We ran HSE06 on r2SCAN+rVV10 geometries on monolayer SnS2 on a polar monolayer of CuGaP2Se6 (√3×√3 on 1×1 cells, rotated by 30°, the polar layer strained to fit, the polar layer's dipole towards SnS2, which lies on its side with the Cu) (remark: not checked against measurements) and found that its ΔEv (SnS2 edge minus polar-layer edge) is -1.271 eV, its Ev of SnS2 (vacuum level below the polar layer set to zero) is -7.663 eV, its ΔEC (SnS2 − polar layer) is -0.551 eV and its E_CBM(SnS2) − E_vac(below the polar layer) is -5.165 eV.